Calculated properties

Within DFT (PBEsol), a single Sn atom adsorbed at an A-type, square-microfaceted step of Pd(111) is found to have a distance to the nearest Pd atom (at the step's foot) of 2.63 Å, a Bader charge (at the step's foot) of 0.69 e and a magnitude of its Hirshfeld spin moment (at the step's foot) of 0.00 μB.